Computed values

With r2SCAN+rVV10, we obtain for MgCoTe₃ (P2₁/m, #11) a net magnetic moment μ of 0.00 μB/atom.

With r2SCAN, we obtain for SiB₂₀P₂₀ (I4̄m2, #119) a net magnetic moment μ of 0.00 μB/atom.

With r2SCAN+U, we obtain for AlVBO5 (Pnnm) a net magnetic moment μ of 0.00 μB/atom.

Calculations on CuPtSe₂ (C2/m, #12) with r2SCAN+rVV10 yield a net magnetic moment μ of 0.00 μB/atom.

Calculations on KLaNiN₂ (Cmce, #64) with r2SCAN yield a net magnetic moment μ of 0.00 μB/atom.

With r2SCAN+U+rVV10, we obtain for NiIrCl₅ (C2/m, #12) (remark: the magnetic order is undecided) a net magnetic moment μ of 0.29 μB/atom.

Calculations on CoMn2Br6 (Pnnm) with r2SCAN+rVV10 yield a net magnetic moment μ of 0.00 μB/atom.

Calculations on Na₂FeAlMo₂O₁₀ (P6̄m2, #187) with r2SCAN yield a net magnetic moment μ of 0.00 μB/atom.

With r2SCAN+rVV10, we obtain for ZnGaPO (P3, #143) a net magnetic moment μ of 0.00 μB/atom.

With r2SCAN, we obtain for Zn₃Mo₂N₄ (R3̄m, #166) a net magnetic moment μ of 0.00 μB/atom.

Calculations on RhOCl (P6₃mc, #186) with r2SCAN yield a net magnetic moment μ of 0.00 μB/atom.

With HSE06, we obtain for Li₃MnO₄ (Pmn2₁, #31) a net magnetic moment μ of 0.00 μB/atom.

Calculations on CsLi₄MgH₇ (P6₃mc, #186) with r2SCAN yield a net magnetic moment μ of 0.00 μB/atom.

Calculations on RuWO₄N (C2, #5) with r2SCAN+rVV10 yield a net magnetic moment μ of 0.00 μB/atom.

Calculations on Mg2CdBi2 (P-3m1) with r2SCAN+rVV10 yield a net magnetic moment μ of 0.00 μB/atom.

With r2SCAN+rVV10, we obtain for hexagonal P₄O₁₀ a net magnetic moment μ of 0.00 μB/atom.